DFT results

Crystal; Symmetry; System; Theory; Remark; Result
Sr3Ca3As4P2; P-62m; electrons; r²SCAN + spin-orbit coupling; The undoped crystal's own electrons and holes change the coefficient by 10 μV/K or more up to 10¹⁸ per cm³ at 600 K and up to 10¹⁹ at 900 K, and the second set's often at heavier doping and lower temperature too. Those values hang on the gap, and on giving electrons and holes the same relaxation time. r2SCAN usually makes a gap too narrow. HSE06 gives these bands a gap of 0.65 eV; "Seebeck coefficient α for a doping density of 1e+18/cm³ at 900 K -195 μV K⁻¹; Seebeck coefficient α for a doping density of 1e+19/cm³ at 900 K -287 μV K⁻¹; Seebeck coefficient α for a doping density of 1e+20/cm³ at 900 K -242 μV K⁻¹; Seebeck coefficient α for a doping density of 1e+21/cm³ at 900 K -110 μV K⁻¹"
SrPtO3; Cmcm, #63; electrons in the conduction band; HSE06 + spin-orbit coupling; -; "Seebeck coefficient α for a doping density of 1e+18/cm³ at 900 K -846 μV K⁻¹; Seebeck coefficient α for a doping density of 1e+19/cm³ at 900 K -648 μV K⁻¹; Seebeck coefficient α for a doping density of 1e+20/cm³ at 900 K -450 μV K⁻¹; Seebeck coefficient α for a doping density of 1e+21/cm³ at 900 K -254 μV K⁻¹"
rubidium tetraperoxoniobate; I-42m, #121; hole carriers; HSE06 + spin-orbit coupling; The holes are so heavy that they may hop rather than move in bands, which the calculation assumes; "Seebeck coefficient α for a doping density of 1e+18/cm³ at 900 K 830 μV K⁻¹; Seebeck coefficient α for a doping density of 1e+19/cm³ at 900 K 632 μV K⁻¹; Seebeck coefficient α for a doping density of 1e+20/cm³ at 900 K 433 μV K⁻¹; Seebeck coefficient α for a doping density of 1e+21/cm³ at 900 K 234 μV K⁻¹"
TlPrTe2; R-3m, #166; electrons in the conduction band; HSE06 hybrid DFT; -; "Seebeck coefficient α for a doping density of 1e+18/cm³ at 900 K -628 μV K⁻¹; Seebeck coefficient α for a doping density of 1e+19/cm³ at 900 K -510 μV K⁻¹; Seebeck coefficient α for a doping density of 1e+20/cm³ at 900 K -314 μV K⁻¹; Seebeck coefficient α for a doping density of 1e+21/cm³ at 900 K -130 μV K⁻¹"
Zr2Ni2AlSb; I-42d; holes; r²SCAN + spin-orbit coupling; The undoped crystal's own electrons and holes change the coefficient by 10 μV/K or more up to 10¹⁹ per cm³ at 600 K and up to 10²⁰ at 900 K, and the second set's often at heavier doping and lower temperature too. Those values, of which some even have their sign reversed, hang on the gap, and on giving electrons and holes the same relaxation time. HSE06 gives these bands a gap of 0.71 eV; "Seebeck coefficient α for a doping density of 1e+18/cm³ at 900 K -303 μV K⁻¹; Seebeck coefficient α for a doping density of 1e+19/cm³ at 900 K -154 μV K⁻¹; Seebeck coefficient α for a doping density of 1e+20/cm³ at 900 K 383 μV K⁻¹; Seebeck coefficient α for a doping density of 1e+21/cm³ at 900 K 241 μV K⁻¹"
Cu2GaAlS4; I-42m, #121; electrons in the conduction band; HSE06 + spin-orbit coupling; -; "Seebeck coefficient α for a doping density of 1e+18/cm³ at 900 K -477 μV K⁻¹; Seebeck coefficient α for a doping density of 1e+19/cm³ at 900 K -285 μV K⁻¹; Seebeck coefficient α for a doping density of 1e+20/cm³ at 900 K -142 μV K⁻¹"
strontium orthovanadate; R-3m, #166; hole carriers; HSE06 + spin-orbit coupling; -; "Seebeck coefficient α for a doping density of 1e+18/cm³ at 900 K 845 μV K⁻¹; Seebeck coefficient α for a doping density of 1e+19/cm³ at 900 K 647 μV K⁻¹; Seebeck coefficient α for a doping density of 1e+20/cm³ at 900 K 448 μV K⁻¹; Seebeck coefficient α for a doping density of 1e+21/cm³ at 900 K 250 μV K⁻¹"
SmAuSn; P63mc; holes; r²SCAN + spin-orbit coupling; The undoped crystal's own electrons and holes change the coefficient by 10 μV/K or more up to 10²⁰ per cm³ at 300 K, up to 10²⁰ at 600 K and up to 10²⁰ at 900 K, and the second set's often at heavier doping and lower temperature too. Those values, of which some even have their sign reversed, hang on the overlap, and on giving electrons and holes the same relaxation time. r2SCAN can close a real gap. In the DFT code and without spin-orbit coupling, HSE06 gives these bands no gap; "Seebeck coefficient α for a doping density of 1e+18/cm³ at 900 K -17 μV K⁻¹; Seebeck coefficient α for a doping density of 1e+19/cm³ at 900 K -16 μV K⁻¹; Seebeck coefficient α for a doping density of 1e+20/cm³ at 900 K -8 μV K⁻¹; Seebeck coefficient α for a doping density of 1e+21/cm³ at 900 K 26 μV K⁻¹"
Cu2GaAlSe2S2; C2, #5; hole carriers; HSE06 + spin-orbit coupling; -; "Seebeck coefficient α for a doping density of 1e+18/cm³ at 900 K 752 μV K⁻¹; Seebeck coefficient α for a doping density of 1e+19/cm³ at 900 K 554 μV K⁻¹; Seebeck coefficient α for a doping density of 1e+20/cm³ at 900 K 359 μV K⁻¹; Seebeck coefficient α for a doping density of 1e+21/cm³ at 900 K 184 μV K⁻¹"
Ag3SbS4; I-42m; electrons; HSE06 + spin-orbit coupling; -; "Seebeck coefficient α for a doping density of 1e+18/cm³ at 900 K -432 μV K⁻¹; Seebeck coefficient α for a doping density of 1e+19/cm³ at 900 K -243 μV K⁻¹; Seebeck coefficient α for a doping density of 1e+20/cm³ at 900 K -105 μV K⁻¹"
Ag2MgO4; I41/a, #88; hole carriers; r²SCAN + spin-orbit coupling; "The undoped crystal's own electrons and holes change the coefficient by 10 μV/K or more up to 10¹⁸ per cm³ at 900 K, and the second set's often at heavier doping and lower temperature too. Those values hang on the gap, and on giving electrons and holes the same relaxation time. r2SCAN usually makes a gap too narrow; The holes are so heavy that they may hop rather than move in bands, which the calculation assumes"; "Seebeck coefficient α for a doping density of 1e+18/cm³ at 900 K 473 μV K⁻¹; Seebeck coefficient α for a doping density of 1e+19/cm³ at 900 K 707 μV K⁻¹; Seebeck coefficient α for a doping density of 1e+20/cm³ at 900 K 515 μV K⁻¹; Seebeck coefficient α for a doping density of 1e+21/cm³ at 900 K 318 μV K⁻¹"
CoSbP; P21/c, #14; electrons in the conduction band; r²SCAN + spin-orbit coupling; The undoped crystal's own electrons and holes change the coefficient by 10 μV/K or more up to 10¹⁸ per cm³ at 300 K, up to 10²⁰ at 600 K and up to 10²⁰ at 900 K, and the second set's often at heavier doping and lower temperature too. Those values, of which some even have their sign reversed, hang on the gap, and on giving electrons and holes the same relaxation time. r2SCAN usually makes a gap too narrow. HSE06 gives these bands a gap of 0.28 eV; "Seebeck coefficient α for a doping density of 1e+18/cm³ at 900 K 58 μV K⁻¹; Seebeck coefficient α for a doping density of 1e+19/cm³ at 900 K 38 μV K⁻¹; Seebeck coefficient α for a doping density of 1e+20/cm³ at 900 K -146 μV K⁻¹; Seebeck coefficient α for a doping density of 1e+21/cm³ at 900 K -189 μV K⁻¹"
orthorhombic NaClO4; Cmcm; electrons; r²SCAN + spin-orbit coupling; -; "Seebeck coefficient α for a doping density of 1e+18/cm³ at 900 K -573 μV K⁻¹; Seebeck coefficient α for a doping density of 1e+19/cm³ at 900 K -376 μV K⁻¹; Seebeck coefficient α for a doping density of 1e+20/cm³ at 900 K -189 μV K⁻¹"
diindium pentatelluride(I); Cc, #9; electrons in the conduction band; r²SCAN + spin-orbit coupling; The undoped crystal's own electrons and holes change the coefficient by 10 μV/K or more up to 10¹⁸ per cm³ at 900 K, and the second set's often at heavier doping and lower temperature too. Those values hang on the gap, and on giving electrons and holes the same relaxation time. r2SCAN usually makes a gap too narrow. HSE06 gives these bands a gap of 1.22 eV; "Seebeck coefficient α for a doping density of 1e+18/cm³ at 900 K -496 μV K⁻¹; Seebeck coefficient α for a doping density of 1e+19/cm³ at 900 K -394 μV K⁻¹; Seebeck coefficient α for a doping density of 1e+20/cm³ at 900 K -209 μV K⁻¹; Seebeck coefficient α for a doping density of 1e+21/cm³ at 900 K -80 μV K⁻¹"
LaV3O9; P21/m, #11; electrons in the conduction band; r²SCAN + spin-orbit coupling; -; "Seebeck coefficient α for a doping density of 1e+18/cm³ at 900 K -803 μV K⁻¹; Seebeck coefficient α for a doping density of 1e+19/cm³ at 900 K -605 μV K⁻¹; Seebeck coefficient α for a doping density of 1e+20/cm³ at 900 K -406 μV K⁻¹; Seebeck coefficient α for a doping density of 1e+21/cm³ at 900 K -207 μV K⁻¹"
NaBrO2·3H2O; P-1, #2; hole carriers; r²SCAN + spin-orbit coupling; The holes are so heavy that they may hop rather than move in bands, which the calculation assumes; "Seebeck coefficient α for a doping density of 1e+18/cm³ at 900 K 776 μV K⁻¹; Seebeck coefficient α for a doping density of 1e+19/cm³ at 900 K 578 μV K⁻¹; Seebeck coefficient α for a doping density of 1e+20/cm³ at 900 K 379 μV K⁻¹; Seebeck coefficient α for a doping density of 1e+21/cm³ at 900 K 181 μV K⁻¹"
C16H6O8Pb2; C2/m, #12; electrons in the conduction band; HSE06 + spin-orbit coupling; -; "Seebeck coefficient α for a doping density of 1e+18/cm³ at 900 K -674 μV K⁻¹; Seebeck coefficient α for a doping density of 1e+19/cm³ at 900 K -476 μV K⁻¹; Seebeck coefficient α for a doping density of 1e+20/cm³ at 900 K -280 μV K⁻¹; Seebeck coefficient α for a doping density of 1e+21/cm³ at 900 K -108 μV K⁻¹"
ZnAl2Se3S; P1, #1; hole carriers; r²SCAN + spin-orbit coupling; -; "Seebeck coefficient α for a doping density of 1e+18/cm³ at 900 K 795 μV K⁻¹; Seebeck coefficient α for a doping density of 1e+19/cm³ at 900 K 596 μV K⁻¹; Seebeck coefficient α for a doping density of 1e+20/cm³ at 900 K 398 μV K⁻¹; Seebeck coefficient α for a doping density of 1e+21/cm³ at 900 K 204 μV K⁻¹"
sodium monosilicide; C2/c, #15; hole carriers; HSE06 + spin-orbit coupling; -; "Seebeck coefficient α for a doping density of 1e+18/cm³ at 900 K 711 μV K⁻¹; Seebeck coefficient α for a doping density of 1e+19/cm³ at 900 K 513 μV K⁻¹; Seebeck coefficient α for a doping density of 1e+20/cm³ at 900 K 316 μV K⁻¹; Seebeck coefficient α for a doping density of 1e+21/cm³ at 900 K 128 μV K⁻¹"
scandium(III) bromide; R-3, #148; electrons in the conduction band; r²SCAN + spin-orbit coupling; -; "Seebeck coefficient α for a doping density of 1e+18/cm³ at 900 K -841 μV K⁻¹; Seebeck coefficient α for a doping density of 1e+19/cm³ at 900 K -643 μV K⁻¹; Seebeck coefficient α for a doping density of 1e+20/cm³ at 900 K -444 μV K⁻¹; Seebeck coefficient α for a doping density of 1e+21/cm³ at 900 K -244 μV K⁻¹"
Y3NbO7; C2221, #20; electrons in the conduction band; r²SCAN + spin-orbit coupling; -; "Seebeck coefficient α for a doping density of 1e+18/cm³ at 900 K -750 μV K⁻¹; Seebeck coefficient α for a doping density of 1e+19/cm³ at 900 K -552 μV K⁻¹; Seebeck coefficient α for a doping density of 1e+20/cm³ at 900 K -355 μV K⁻¹; Seebeck coefficient α for a doping density of 1e+21/cm³ at 900 K -167 μV K⁻¹"
kieserite-type MgSeO4·H2O; C2/c, #15; electrons in the conduction band; r²SCAN + spin-orbit coupling; -; "Seebeck coefficient α for a doping density of 1e+18/cm³ at 900 K -561 μV K⁻¹; Seebeck coefficient α for a doping density of 1e+19/cm³ at 900 K -364 μV K⁻¹; Seebeck coefficient α for a doping density of 1e+20/cm³ at 900 K -179 μV K⁻¹"
InGaF4; C2/c, #15; hole carriers; r²SCAN + spin-orbit coupling; -; "Seebeck coefficient α for a doping density of 1e+18/cm³ at 900 K 680 μV K⁻¹; Seebeck coefficient α for a doping density of 1e+19/cm³ at 900 K 482 μV K⁻¹; Seebeck coefficient α for a doping density of 1e+20/cm³ at 900 K 285 μV K⁻¹; Seebeck coefficient α for a doping density of 1e+21/cm³ at 900 K 99 μV K⁻¹"
Sc2Te3; P-31c; holes; r²SCAN + spin-orbit coupling; The undoped crystal's own electrons and holes change the coefficient by 10 μV/K or more up to 10¹⁸ per cm³ at 300 K, up to 10¹⁹ at 600 K and up to 10²⁰ at 900 K, and the second set's often at heavier doping and lower temperature too. Those values hang on the gap, and on giving electrons and holes the same relaxation time. r2SCAN usually makes a gap too narrow. HSE06 gives these bands a gap of 0.54 eV; "Seebeck coefficient α for a doping density of 1e+18/cm³ at 900 K 116 μV K⁻¹; Seebeck coefficient α for a doping density of 1e+19/cm³ at 900 K 126 μV K⁻¹; Seebeck coefficient α for a doping density of 1e+20/cm³ at 900 K 130 μV K⁻¹"